compound, space group, theory, calculated minimum direct energy gap [eV]
Bi2SiTe5, "P2/m, No. 10", r2SCAN+rVV10, 0.45